First-principles data

When trigonal BiAuNF (space group P3m1, #156) is calculated with r²SCAN+D4, the density of states within about 0.2 eV of the Fermi level is 0.385 states/eV per atom and the mean Fermi velocity is 6.371 10⁵ m/s.

We ran GGA-PBE on rhombohedral MnCu6O8 (space group R-3m, #166) and found that its volume is 10.3 Å³/atom.